{"compound": "TaZrSe2Te2", "space_group": "No. 164", "system": "under 2 GPa pressure", "method": "DFT-LDA", "calculated energy gap [eV]": 0.0}